We ran r²SCAN on Fe$_{17}$Pt$_{2}$ [I4/mmm] and found that its formation energy is -0.05 eV/atom.

We ran GGA-PBEsol on GaGe$_{3}$Ir$_{4}$ [Pm] and found that its formation energy is -0.30 eV/atom.

When HfTa3Ge2C3 [P3m1] is calculated with r2SCAN+rVV10, the formation energy is -0.62 eV/atom.

We ran r²SCAN on Cu$_{3}$O$_{12}$Ta$_{4}$ [C2/m] and found that its formation energy is -2.35 eV/atom.

When MgBr2 [P-3m1] is calculated with r2SCAN+rVV10, the formation energy is -1.71 eV/atom. Experimentally, it has a formation enthalpy of -123.7 kcal/mol (CdI2 type, 298 K).

We ran r2SCAN+rVV10 on Rh2Ga3As4 [P-4m2] (no spin) and found that its formation energy is -0.28 eV/atom.

When AlBe$_{8}$Cu$_{3}$ [R3m] is calculated with r²SCAN, the formation energy is -0.14 eV/atom.

We ran r2SCAN+rVV10 on S$_{3}$Se$_{2}$Ta$_{11}$ [C2/m] and found that its formation energy is -0.55 eV/atom.

We ran r²SCAN on BaNbO$_{6}$Sb [P312] and found that its formation energy is -2.55 eV/atom.

When FeGe$_{3}$O$_{16}$Ti$_{4}$ [Pmmm] is calculated with r2SCAN+U, the formation energy is -2.50 eV/atom.

We ran r2SCAN+U on K$_{6}$Mo$_{3}$O$_{13}$Rb [P$\bar{1}$] and found that its formation energy is -2.07 eV/atom.

When KAgBeSiS4 [I-4] is calculated with r²SCAN, the formation energy is -0.91 eV/atom.

When Al$_{2}$GaS$_{4}$ [P6$_{3}$/mmc] (nonmagnetic calculation) is calculated with r2SCAN+rVV10, the formation energy is -1.09 eV/atom.

When LuBiO4 [I41/amd] is calculated with HSE06+D3, the formation energy is -1.85 eV/atom.

When BiO$_{2}$ [C2/c] is calculated with r²SCAN, the formation energy is -1.06 eV/atom.

We ran r2SCAN+rVV10 on PtTe [R$\bar{3}$m] and found that its formation energy is -0.37 eV/atom.